Within GGA-PBE, the (100) surface of FeB-type HfSi (Pnma) (17.0 Å film) (remark: doubtful: it includes the strain energy of another functional's geometry) is found to have a surface energy σ of 2.5 J m⁻².
Within r2SCAN meta-GGA, orthorhombic platinum silicide(100) surface (Pnma) (11.2 Å slab) is found to have a surface energy σ of 1.6 J m⁻².
Within MACE-MPA-0 (machine-learned potential), the (10-10) surface of hcp Pd (P63/mmc) (14.1 Å film) is found to have a surface energy σ of 1.4 J m⁻². In the lab, Pd (fcc, Fm-3m) shows a mean surface energy of 2.1 J/m².
N1 Ti1 Zr1(100) surface (Pmn2₁) (6.3 Å slab) was studied in DFT-LDA, where its surface energy σ equals 2.7 J m⁻².
Within WC, the (010) surface of MgFeF4 (Cmmm) (10.2 Å film) (remark: doubtful: it includes the strain energy of another functional's geometry) is found to have a surface energy σ of 0.8 J m⁻².
Co1 Mn1(11-20) surface (P-6m2) (4.9 Å slab) was studied in GGA-PBEsol (remark: doubtful), where its surface energy σ equals 3.3 J m⁻².
Within PW91, the (0001) surface of 4H-Cu (P63/mmc) (6.2 Å film) (remark: doubtful: it includes the strain energy of another functional's geometry) is found to have a surface energy σ of 1.3 J m⁻². In the lab, Cu (Fm-3m) shows a mean surface energy of 1.6 J/m² (solid just below melting point, approximate).
bcc gold(110) surface (4.6 Å slab) was studied in GGA-PBEsol, where its surface energy σ equals 1.1 J m⁻². Measurements on Au (Fm-3m) find a mean surface energy of 1.41 J/m² (at melting point, in vacuum, zero creep).